First-principles data

According to DFT-r2SCAN, Be<sub>3</sub>Fr<sub>2</sub>S<sub>4</sub> [Ibam] has a b-axis electron effective mass of 0.44 m₀, an electron mass parallel to the a-axis of 0.44 m₀ and an electron effective mass m<sub>e</sub>* along the c direction of 0.59 m₀.
At the r²SCAN+rVV10 level, CaTl<sub>2</sub>GeBr<sub>6</sub> [R3] shows an in-plane (ab) electron effective mass of 1.1 m₀ and an electron effective mass m<sub>e</sub>* along the c direction of 0.87 m₀.
At the DFT-r2SCAN level, NbNaN<sub>2</sub> [R-3m] shows an in-plane (ab) electron effective mass of 0.58 m₀ and an electron effective mass m<sub>e</sub>* along the c direction of 1.1 m₀.
At the r²SCAN+U level, FeSrF<sub>6</sub> [P-1] shows an effective electron mass at 9° to the [110] direction of 1.3 m₀, an effective electron mass at 16° to the [1−11] direction of 6.0 m₀ and an effective electron mass at 7° to the [1−1−1] direction of 24 m₀.
At the r²SCAN+rVV10 level, Ga<sub>2</sub>CuRbBr<sub>8</sub> [P-3] shows an in-plane (ab) electron effective mass of 0.38 m₀ and an electron effective mass m<sub>e</sub>* along the c direction of 0.39 m₀.
At the r²SCAN+rVV10 level, TlN2H6Br [C2/c] shows an electron mass parallel to the a-axis of 0.73 m₀, a b-axis electron effective mass of 0.78 m₀ and a conduction-band effective mass normal to the (001) plane of 1.1 m₀.
According to DFT-r2SCAN, Am<sub>3</sub>CmZr<sub>4</sub>O<sub>14</sub> [R-3m] has an in-plane (ab) electron effective mass of 28 m₀ and an electron effective mass m<sub>e</sub>* along the c direction of 21 m₀.
At the DFT-r2SCAN level, CuNa<sub>2</sub>P<sub>4</sub>O<sub>12</sub> [C2/c] shows a b-axis electron effective mass of 16 m₀ and an electron mass parallel to the a-axis of 31 m₀.
At the r²SCAN+rVV10 level, PuBi<sub>2</sub>Tl<sub>3</sub>Te<sub>6</sub> [C2/m] shows a b-axis electron effective mass of 6.8 m₀, an effective electron mass at 9° to the [101] direction of 9.5 m₀ and an effective electron mass at 12° to the [10−1] direction of 29 m₀.
According to r²SCAN+rVV10, C<sub>9</sub>H<sub>8</sub>N<sub>2</sub>O<sub>7</sub> [Fdd2] has an electron effective mass m<sub>e</sub>* along the c direction of 9.2 m₀, an electron mass parallel to the a-axis of 12 m₀ and a b-axis electron effective mass of 13 m₀.
According to r²SCAN+rVV10, CrFeRb<sub>2</sub>Se<sub>4</sub> [Fddd] has a b-axis electron effective mass of 1.6 m₀ and an electron mass parallel to the a-axis of 1.6 m₀.
According to r²SCAN+rVV10, platinum(IV) oxide [R-3m] has an in-plane (ab) electron effective mass of 0.88 m₀ and an electron effective mass m<sub>e</sub>* along the c direction of 1.3 m₀.
At the r²SCAN+rVV10 level, ZrCs<sub>2</sub>As<sub>2</sub> [Ibam] shows an electron effective mass m<sub>e</sub>* along the c direction of 0.79 m₀, an electron mass parallel to the a-axis of 1.4 m₀ and a b-axis electron effective mass of 4.4 m₀.
At the r²SCAN+rVV10 level, (HBr)(Br2) [P-1] shows an effective electron mass at 2° to the [1−10] direction of 0.15 m₀, an effective electron mass at 20° to the [110] direction of 7.1 m₀ and an electron mass 12° off the ab-plane normal of 21 m₀.
According to r²SCAN+U, CaCo(SeO4)2 [R-3] has an in-plane (ab) electron effective mass of 0.46 m₀ and an electron effective mass m<sub>e</sub>* along the c direction of 0.58 m₀.
At the DFT-r2SCAN level, Ba(BF4)2 [C2/m] shows a m<sub>e</sub>* at 6° from c of 0.63 m₀, a b-axis electron effective mass of 1.4 m₀ and an electron mass in a direction 6° away from the perpendicular to the b–c plane of 1.5 m₀.